r²SCAN run on trigonal GdO (P3m1) finished: formation energy per atom = -3.0 eV/atom
PBEsol run on FeB-type PtY finished: bulk modulus = 114 GPa
r²SCAN run on tetragonal ordered ReGa0.5Al0.5 (P4mm) finished: formation energy per atom = -0.2 eV/atom
r²SCAN+rVV10 run on tetragonal Ir2BaGe2 (I4/mmm) finished: bulk modulus = 82 GPa
r²SCAN run on triclinic Mo5In2O10 (P-1) finished: ρ_calc = 5.92 g/cm^3, energy relative to competing phases = 97 meV atom⁻¹, E_coh per atom = 5.38 eV/atom, density of states at the Fermi energy = 0.12 per eV per atom
r²SCAN run on orthorhombic In3Pt5 (Cmmm) finished: modulus of rigidity (G) = 49 GPa, Young modulus = 135 GPa
r²SCAN run on Cu2BeSiTe3Se (P1) finished: formation energy per atom = -0.3 eV/atom
r²SCANh run on hexagonal GaHoO3 (P63cm) finished: average volume per atom = 12 A^3/atom
HSE06 run on triclinic CaSr2Li2Na2Si2N6 (P1) finished: calculated minimum direct energy gap = 3.37 eV, calculated fundamental gap including spin–orbit effects = 3.01 eV
HSE06+D3 run on monoclinic AlCd2Mg2LiTe6 (C2) finished: calculated minimum direct energy gap = 2.75 eV, calculated fundamental gap including spin–orbit effects = 2.47 eV, ρ_calc = 4.78 g/cm^3, energy relative to competing phases = 29 meV atom⁻¹
PBEsol run on trigonal Ag3Mg2La3LiAs6 (P31m) finished: net magnetic moment μ = 0.0 Bohr magnetons per atom
r²SCAN run on triclinic TcNb7ScCuO21 (P1) finished: calculated E_g = 1.0 eV